cobalt phosphosulphide(010) surface (space group P2_1/c), slab thickness = 13.4 Å; r2SCAN+rVV10; valence band maximum below the vacuum level 5.2 eV
KRbCd2F6 (space group Fm-3m); AM05 (remark: doubtful: the cell and its end members may not have kept one structure); mixing enthalpy with respect to Pm-3m RbCdF3 and Pm-3m KCdF3 0.244 meV/atom
ZrAuGa (space group F-43m); PBEsol; Voigt–Reuss–Hill shear modulus 52.55 GPa; Hill Young's modulus EH 139.0 GPa; elastic modulus C11 180.7 GPa; elastic modulus C12 105.4 GPa; elastic modulus C44 65.71 GPa; polycrystalline Poisson's ratio ν (Hill average) 0.323
InGa3AsPSb2 (space group I212121); LDA (remark: doubtful: it includes the strain energy of another functional's geometry); formation energy from the elements -0.2 eV atom⁻¹